DFT results

[r²SCAN+rVV10] Cd4HgTe5(210) surface [I-4, tetragonal]: ionization potential (IP) = 5.41 eV